We ran HSE06-D3//r2SCAN+rVV10 on Ti(OiPr)4 adsorbed on bare rutile SnO2(110) (coverage 0.58 per nm², intact) (remark: not checked against measurements; depends on the slab's thickness) and found that its adsorption energy E$_{ads}$ (negative = exothermic) is -3.40 eV.
We ran r2SCAN on HSE06 geometries on interstitial W in monoclinic HfO2 (P21/c) (charge -3, spin 1/2, about C1 symmetry, nucleus: O with 3 Hf at 2.01 to 2.15 Å, 3.14 Å from the atom with the most spin) (remark: this charge is never the stable one) and found that its oxygen-17 quadrupole coupling constant (QCC) is 1.13 MHz and its net unpaired spin inside the atomic Voronoi polyhedron is 0.052 electrons.
When the aqueous cleavage of the Si-O bond of Si(OSiH3)(OH)2-OSiH3 (a cluster model of SiO2) by water (helped by acetic acid) (3 further explicit waters, etchant at 1 mol/L, associative path) is calculated with PBE0-D3(BJ)/SMD//B3LYP-D4 (remark: this method missed its lab check; the change with temperature is unreliable), the log10(k$_{Eyring}$/s⁻¹) per bond at 80 °C with 1 mol/L etchant is -0.1.
We ran ωB97M-V//PBE0-D3(BJ) on the gas-phase reaction WBr2 → WBr + Br (remark: a ground state's spin is unsure) and found that its bond dissociation enthalpy at 298 K is 368.1 kJ/mol, its ΔG$_{rxn}$ at 298 K and 1 bar is 335 kJ/mol, its ΔG$_{rxn}$ at 500 K and 1 bar is 311 kJ/mol and its ΔG$_{rxn}$ at 700 K and 1 bar is 287 kJ/mol.
We ran HSE on interstitial H next to interstitial H in Si2N2O (Cmc21) (charge +1, spin 1/2, about C1 symmetry, nucleus: N with 1 H at 1.06 Å and 3 Si at 1.82 to 1.84 Å, 2.55 Å from the atom with the most spin) (remark: this charge is never the stable one) and found that its isotropic hyperfine parameter A$_{iso}$ of ¹⁴N is 11.4 MHz, its nitrogen-14 anisotropic hyperfine parameter (A∥ − a)/2 is 3.48 MHz, its quadrupolar coupling constant C$_{Q}$ for nitrogen-14 is 1.19 MHz, its η$_{Q}$ is 0.07, its net unpaired spin inside the atomic Voronoi polyhedron is 0.053 electrons and its local s-channel spin population (PAW-sphere projection) is 0.005 electrons.
We ran RPBE on rescaled rev-vdW-DF2 geometries on subsurface interstitial H under the Al-terminated Al3Ta(110) surface (1.4 H atoms/nm², most stable site 2.15 to 4.3 Å deep) (remark: the same calculation in rev-vdW-DF2 missed its lab check on pure metals) and found that its reaction energy ΔE for 1/2 H$_{2}$(g) → absorbed H (ΔE < 0 exothermic) is 0.63 eV and its relative energy vs. surface H is 0.47 eV.
We ran RPBE//rev-vdW-DF2 on dmap adsorbed on Cu(111) (dmap: 1-dimethylamino-2-propoxide) (remark: the same calculation in rev-vdW-DF2 missed its lab check) and found that its formation energy with CH$_{4}$(g), H$_{2}$O(g), NH$_{3}$(g) and H$_{2}$(g) as reference species is 6.39 eV.
When the reaction H(surface) + 1/2 Br2(g) → Br(surface) + 1/2 H2(g) on Si(111) with top-site H termination (one H per top Si atom) and 7.8 Br per nm² substituted for H (1.15 nm² cell) is calculated with r2SCAN+rVV10 (remark: this method missed its lab check on metals), the coverage-averaged reaction energy, 0 → this coverage is -1.37 eV.
We ran GGA-PBEsol on diffusive transport of chlorine in the bulk of molybdenum (remark: the same calculation in r2SCAN missed its lab check) and found that its migration barrier of the Cl interstitial or interstitialcy is 0.06 eV.
When BCl$_{3}$ on clean NiAl(110) (coverage 1.08 per nm², intact) is calculated with r2SCAN+rVV10, the shortest Cl-Al bond length between adsorbate and surface is 2.38 Å, the shortest B-Ni bond length between adsorbate and surface is 2.02 Å and the largest adsorption-induced change in B-Cl bond length is 0.254 Å.
When the gas-phase dissociative electron attachment e⁻ + HfO(OH) → Hf(OH) + O⁻ is calculated with CCSD(T)//ωB97X-D3(BJ) (remark: not checked against measurements), the thermochemical threshold at 0 K is 5.90 eV.
When the CO/amorphous InGaZnO$_{4}$ adsorption system with a bare substrate (coverage 0.86 per nm², intact) is calculated with r2SCAN+rVV10 (remark: one small patch, and a learned potential made the glass; a bond of the surface opens), the surface deformation energy is 2.51 eV, the adsorbate strain energy (distortion/interaction analysis) is 0.26 eV, the adsorbate-slab interaction energy, excluding deformation energies is -3.90 eV, the nonlocal dispersion contribution to the adsorption energy is -0.09 eV, the ΔZPE_ads is 0.11 eV and the highest harmonic wavenumber of the adsorbate is 1760 cm⁻¹.
When YAu2Si2 (I4/mmm) is calculated with r2SCAN + Boltzmann transport (remark: this method missed its lab check), the a-axis phonon-limited resistivity at 373 K is 23.9 micro-ohm cm, the ρ$_{c}$(373 K), phonon-limited is 22.4 micro-ohm cm and the phonon-limited electrical resistivity at 373 K, averaged over directions is 23.4 micro-ohm cm.
When Sc substituting for Al paired with O substituting for N at the 180° domain wall on (21$\bar{3}$0) in wurtzite AlN (an IDB* with a kink every 2½ cells, whose step moves those kinks, charge +1, defect at (0.333, 0.667, 0) and (0.667, 0.333, 0) of the non-polar parent's cell, one defect per 82 Å² of wall) is calculated with r2SCAN+rVV10 (remark: not checked against measurements; uncorrected for its images' field, which can attract the wall), the domain-wall binding energy of the defect (positive = bound) is 0.222 eV and the magnitude of the energy change of the defect from one domain to the other is 0.000 eV.
We ran LAK on r2SCAN geometries on an O atom (bonded to 2 In, 1 Ga and 1 Zn; 2.39 Å from the defect) at an O vacancy holding one H (charge +1; as H on metal; the missing O was bonded to 1 In, 1 Ga and 1 Zn; nearest metals Ga at 1.6 Å, In at 2.1 Å, Zn at 2.4 Å, Zn at 3.2 Å and Zn at 3.3 Å) in amorphous multicomponent oxide with In, Ga and Zn cations in a mole ratio of 1:1:2 (remark: such values missed their lab check; a learned potential made the glass) and found that its ¹⁷O quadrupole coupling C_Q (eQV_zz/h) is -3.31 MHz.
We ran r2SCAN + spin-orbit coupling + Boltzmann transport with a constant mean free path on ZnRhLa (Pnma) (r2SCAN structure, axes b < a < c) (remark: the same calculation in r2SCAN missed its lab check; so anisotropic that a polycrystal's value can lie far from the mean) and found that its apparent carrier concentration from the magnitude of the mean Hall coefficient at 295 K is 1.91 ×10²² cm⁻³ and its Hall mobility μ$_{H}$ at 295 K per nanometer of mean free path is 1.32 cm2/V·s.